First-principles data

At the LAK on r2SCAN geometries level, an O atom (bonded to 1 Ga and 2 Zn; 3.13 Å from the defect) at an O vacancy (charge +2; the missing O was bonded to 1 Ga and 3 Zn; nearest metals Zn at 2.0 Å, Zn at 2.0 Å, Ga at 2.2 Å, Zn at 2.8 Å and Ga at 3.0 Å) in amorphous 1:3:6 indium-gallium-zinc oxide (remark: such values missed their lab check; a learned potential made the glass; includes a lasting rearrangement of the glass; the sign means little, as η is near 1) shows a ¹⁷O NMR quadrupolar coupling parameter C_Q of -5.25 MHz.
According to HSE06 on r2SCAN geometries, an O atom (bonded to 2 In and 1 Ga; to 2 In and 2 Ga without the defect; 3.11 Å from the defect) at interstitial H (charge +1; as a hydroxyl; nearest metals Ga at 2.6 Å, Zn at 2.6 Å, In at 2.7 Å, In at 2.7 Å and In at 2.7 Å) in amorphous In-Ga-Zn oxide (In:Ga:Zn = 2:3:1) (remark: such values missed their lab check; a learned potential made the glass; the structure isn't a minimum in HSE06; includes a lasting rearrangement of the glass) has a ¹⁷O NMR quadrupolar coupling parameter C_Q of 5.68 MHz.
At the HSE06 on r2SCAN geometries level, an O atom (bonded to 1 Ga and 2 Zn; 2.83 Å from the defect) at interstitial H (charge +1; as a hydroxyl; nearest metals Zn at 2.5 Å, Ga at 2.5 Å, Zn at 2.5 Å, Zn at 2.6 Å and Zn at 2.7 Å) in amorphous Ga-Zn mixed oxide with a molar Ga-to-Zn ratio of 1:5 (remark: such values missed their lab check; a learned potential made the glass) shows a ¹⁷O NMR quadrupolar coupling parameter C_Q of 4.24 MHz.
At the HSE06 on r2SCAN geometries level, an O atom (bonded to 2 Ga and 1 Zn; 2.79 Å from the defect) at an O vacancy with one H 2.1 Å away (charge -1; as H on metal; the missing O was bonded to 3 Ga; the metals nearest to the vacant site are Ga at 1.5 Å, Ga at 1.7 Å, Ga at 2.5 Å, Ga at 3.5 Å and Zn at 3.5 Å) in amorphous Ga-Zn mixed oxide with a molar Ga-to-Zn ratio of 5:1 (remark: such values missed their lab check; a learned potential made the glass; metals trap two of the electrons) shows a ¹⁷O NMR quadrupolar coupling parameter C_Q of -5.39 MHz.
According to LAK on r2SCAN geometries, an O atom (bonded to 2 Ga and 1 Zn; 2.91 Å from the defect) at an O vacancy with one H 2.5 Å away (charge -1; as H on metal; the missing O was bonded to 2 In and 2 Zn; the metals nearest to the vacant site are In at 1.7 Å, Zn at 1.8 Å, In at 2.1 Å, Zn at 2.3 Å and Ga at 3.4 Å) in amorphous InGaZnO4 of low density (5.24 g/cm³) (remark: such values missed their lab check; a learned potential made the glass; it may ionize in a larger cell; metals trap two of the electrons, and in HSE06 such forms are almost never as stable as charge +1; the sign means little, as η is near 1) has a ¹⁷O NMR quadrupolar coupling parameter C_Q of 4.45 MHz.
According to r2SCAN, an O atom (bonded to 1 In and 2 Zn; 3.01 Å from the defect) at an O vacancy (charge 0; the missing O was bonded to 2 In and 2 Zn; nearest metals In at 1.7 Å, Zn at 2.1 Å, Zn at 2.4 Å, In at 2.6 Å and Zn at 3.2 Å) in amorphous In-Zn oxide (In:Zn = 1:2) (remark: such values missed their lab check; a learned potential made the glass; it may ionize in a larger cell) has a ¹⁷O NMR quadrupolar coupling parameter C_Q of 4.78 MHz and an EFG asymmetry parameter η of 0.11.
According to LAK on r2SCAN geometries, an O atom (bonded to 3 In at 2.03 to 2.12 Å) in amorphous In-Ga oxide (In:Ga = 2:1) (defect-free, quenched sample 4) (remark: such values missed their lab check; a learned potential made the glass) has a ¹⁷O NMR quadrupolar coupling parameter C_Q of 5.07 MHz.
According to HSE06 on r2SCAN geometries, an O atom (bonded to 1 In, 1 Ga and 1 Zn; 3.55 Å from the defect) at an O vacancy holding two H (charge +2; as one H on metal and a hydroxyl; the missing O was bonded to 2 Ga and 1 Zn; nearest metals Ga at 1.6 Å, Zn at 2.7 Å, Ga at 2.8 Å, Ga at 2.8 Å and Ga at 3.1 Å) in amorphous 1:2:1 indium-gallium-zinc oxide (remark: such values missed their lab check; a learned potential made the glass) has a ¹⁷O NMR quadrupolar coupling parameter C_Q of -3.69 MHz.
According to HSE06 on r2SCAN geometries, an O atom (bonded to 4 In; 2.82 Å from the defect) at an O vacancy with two H 2.1 and 4.1 Å away (charge +2; as one H on metal and a hydroxyl; the missing O was bonded to 1 In and 2 Ga; the metals nearest to the vacant site are Ga at 2.4 Å, In at 2.5 Å, Ga at 2.6 Å, In at 3.2 Å and In at 3.3 Å) in amorphous In-Ga-Zn oxide (In:Ga:Zn = 3:2:1) (remark: such values missed their lab check; a learned potential made the glass) has a ¹⁷O NMR quadrupolar coupling parameter C_Q of 3.25 MHz.
At the HSE06 on r2SCAN geometries level, an O atom (bonded to 3 Ga; 3.05 Å from the defect) at interstitial H (charge -1; as H on metal; nearest metals Ga at 1.6 Å, Ga at 1.8 Å, Ga at 2.8 Å, Ga at 2.9 Å and Ga at 3.0 Å) in amorphous Ga2O3 (remark: such values missed their lab check; a learned potential made the glass; usually not the lowest form at this charge) shows a ¹⁷O NMR quadrupolar coupling parameter C_Q of 5.89 MHz.
At the r2SCAN with semicore states level, an O atom (bonded to 1 Ga and 3 Zn at 1.86 to 2.13 Å) in amorphous Ga-Zn mixed oxide with a molar Ga-to-Zn ratio of 1:2 (defect-free quenched configuration #3) (remark: such values missed their lab check; a learned potential made the glass) shows a ¹⁷O NMR quadrupolar coupling parameter C_Q of 2.72 MHz.
At the LAK on r2SCAN geometries level, an O atom (bonded to 1 In, 2 Ga and 1 Zn at 1.98 to 2.14 Å) in amorphous 1:3:2 indium-gallium-zinc oxide (defect-free quenched configuration #6) (remark: such values missed their lab check; a learned potential made the glass) shows a ¹⁷O NMR quadrupolar coupling parameter C_Q of -1.08 MHz.